Hf2MoSb (P4/mmm) was studied in r2SCAN, where its Drude plasma energy ħΩ_p equals 4.50 eV, its root-mean-square Fermi velocity equals 5.34 ×10⁵ m/s, its product of resistivity and mean free path equals 14.1 ×10⁻¹⁶ Ω m², its min. plasma freq. equals 3.96 eV, its largest principal plasma frequency equals 5.42 eV and its product of resistivity and electron mean free path along the most favourable axis equals 10.6 ×10⁻¹⁶ Ω m².

Within r2SCAN, Pd₇MnSb₂ (No. 139) is found to have an electric field gradient Vzz at Mn of -0.14 ×10²¹ V/m², a quadrupole asymmetry parameter for manganese of 0.00, a Mn quadrupolar coupling constant CQ (absolute value) of 1.15 MHz, a highest nuclear quadrupole resonance frequency of manganese of 0.344 MHz, an electric field gradient Vzz at Sb of -7.94 ×10²¹ V/m² and a quadrupole asymmetry parameter for antimony of 0.00.